DFT results

amorphous multicomponent oxide with In, Ga and Zn cations in a mole ratio of 2:3:1, O atom (bonded to 2 In and 1 Ga; 3.17 Å from the defect) at an O vacancy (charge +2; the missing O was bonded to 1 In and 2 Ga; nearest metals Ga at 2.2 Å, In at 2.2 Å, Ga at 2.8 Å, Zn at 3.0 Å and In at 3.1 Å) by HSE06 on r2SCAN geometries (remark: such values missed their lab check; a learned potential made the glass) → ¹⁷O C_Q 5.54 MHz
amorphous In-Ga-Zn oxide (In:Ga:Zn = 3:2:1), O atom (bonded to 2 In and 1 Ga; 2.97 Å from the defect) at an O vacancy holding one H (charge -1; as H on metal; the missing O was bonded to 1 In, 1 Ga and 2 Zn; nearest metals Ga at 1.8 Å, Zn at 2.1 Å, In at 2.4 Å, Zn at 2.7 Å and Ga at 3.2 Å) by r²SCAN (remark: such values missed their lab check; a learned potential made the glass; it may ionize in a larger cell; metals trap two of the electrons, and in HSE06 such forms are almost never as stable as charge +1; the sign means little, as η is near 1) → ¹⁷O C_Q 4.44 MHz, EFG asymmetry parameter η 0.90
amorphous multicomponent oxide with In, Ga and Zn cations in a mole ratio of 2:1:3, O atom (bonded to 1 In and 3 Zn at 1.96 to 2.19 Å), defect-free, quenched sample 5 by LAK on r2SCAN geometries (remark: such values missed their lab check; a learned potential made the glass) → ¹⁷O C_Q -2.30 MHz
amorphous In2O3, O atom (bonded to 4 In at 2.06 to 2.39 Å), defect-free, quenched sample 6 by LAK on r2SCAN geometries (remark: such values missed their lab check; a learned potential made the glass) → ¹⁷O C_Q -1.46 MHz
amorphous In-Ga oxide (In:Ga = 3:1), O atom (bonded to 3 In and 1 Ga; 2.90 Å from the defect) (the higher in coupling of 2 such) at an O vacancy (charge 0; the missing O was bonded to 3 In and 1 Ga; nearest metals Ga at 1.6 Å, In at 2.0 Å, In at 2.3 Å, In at 2.7 Å and Ga at 3.4 Å) by r²SCAN (remark: such values missed their lab check; a learned potential made the glass; it may ionize in a larger cell) → ¹⁷O C_Q 2.03 MHz, EFG asymmetry parameter η 0.62
amorphous In-Ga oxide (In:Ga = 1:1), O atom (bonded to 1 In and 2 Ga; 2.77 Å from the defect) at an O vacancy holding one H (charge -1; as H on metal; the missing O was bonded to 2 In and 2 Ga; nearest metals Ga at 2.3 Å, In at 2.3 Å, Ga at 2.5 Å, In at 2.7 Å and Ga at 2.8 Å) by HSE06 on r2SCAN geometries (remark: such values missed their lab check; a learned potential made the glass; it may ionize in a larger cell; metals trap two of the electrons, and in HSE06 such forms are almost never as stable as charge +1) → ¹⁷O C_Q 5.24 MHz
amorphous InZnO_x (In/Zn = 5/1), O atom (bonded to 3 In and 1 Zn at 2.09 to 2.14 Å), defect-free, quenched sample 3 by r2SCAN with semicore states (remark: such values missed their lab check; a learned potential made the glass) → ¹⁷O C_Q 1.73 MHz
amorphous GaZnO_x (Ga/Zn = 5/1), O atom (bonded to 2 Ga and 2 Zn at 1.96 to 2.07 Å), defect-free, quenched sample 4 by LAK on r2SCAN geometries (remark: such values missed their lab check; a learned potential made the glass; the sign means little, as η is near 1) → ¹⁷O C_Q -1.79 MHz